Calculated properties

formula  system  method  remark  C-H distance in the transition state (breaking bond) [Å]  H-O distance in the transition state (forming bond) [Å]  magnitude of the transition state's imaginary frequency (rigid slab) [cm-1]  net Bader charge on the adsorbate in the transition state [e]  zero-point correction to the forward barrier [eV]
the reaction cyclo[C(CHC)CHCCHCHCH]* + O* → cyclo[C(CHC)CCCHCHCH]* + OH* on Ru(10-11)  -  rev-vdW-DF2  the barrier may be too low, as DFT didn't follow the whole path  1.57  1.10  591  -1.90  -0.13
reaction Mo(PhEt)* + O* → Mo(cyclo[C(CHCH3)CHCHCHCHCH])* + OH* on Mo(110)  PhEt: ethylbenzene  rev-vdW-DF2  -  1.66  1.20  1231  -1.95  -0.17